Simulation summary

Si(CH3)3(OC(CH3)(CHC(CH3)(O))) on Mo(110)
functional: rev-vdW-DF2
remark: this method missed its lab check on binding energies
harmonic free energy of adsorption at 10 Pa (200 °C): -1.75 eV
harmonic free energy of adsorption at 10 Pa (300 °C): -1.40 eV
harmonic free energy of adsorption at 10 Pa (400 °C): -1.05 eV